Calculated properties

When Ta substituting for Re in cubic ReO3 [Pm-3m] (25% Ta) is calculated with MS2, the average DOS within approximately ±0.4 eV of the Fermi level is 0.194 states/eV per atom.

We ran PBEsol on alpha-sodium metavanadate and found that its average nearest-neighbor distance around Na (CN = 6) is 2.427 angstrom.

We ran PBE on orthorhombic ordered Ba0.5Sr0.5ZrO3 [#44] (remark: doubtful) and found that its mh* (harmonic average over directions) is 2.487 m_e.

When the (110) surface plane of cubic MnZn [#221] (t_film = 6.2 Å) is calculated with PBEsol, the WF is 4.78 eV.

We ran MACE-MPA-0 (machine-learned potential) on an O_N center (next to 3 Al and 1 In) in trigonal ordered In0.5Al0.5N [#156] (1 out of 18) and found that its ΔE_sub is -2.56 eV.

When monoclinic ordered Ge0.5Sn1.5SiN4 [#6] is calculated with PBEsol, the bulk modulus K is 148 GPa.

We ran PBEsol on the (010) surface of Fe2SbAsS2 [P-1] (5.4 Å film) (remark: doubtful) and found that its calculated Eg is 0.00 eV.

We ran r2SCAN on the (11-20) surface plane of trigonal ordered Ge0.75Si0.25 [#156] (H-terminated 11.8 Å slab) and found that its electron affinity (EA) is 3.39 eV.

We ran PBE on the (11-20) surface plane of rhombohedral ordered AlP0.5As0.5 [#160] (t_film = 7.9 Å) and found that its electron affinity (EA) is 4.27 eV.

We ran PET-MAD-S 1.6 (machine-learned potential) on orthorhombic Cu3NbSe2S2 [#35] and found that its volume is 21.7 Å3/atom.

We ran r2SCAN on a (101)-oriented film of BaMn2P2 (thickness ≈ 11 Å, Sb substituted for the outermost P) (remark: doubtful) and found that its WF is 4.30 eV.

When Ga substituting for Mg in Mg3ZnO4 [Pm-3m] (1 in 12) is calculated with r2SCAN, the a-axis lattice constant is 4.251 angstrom, the average distance from the dopant site to its 6 nearest neighbors is 2.128 angstrom and the per-atom volume change ΔV/V0 is 2.021 %.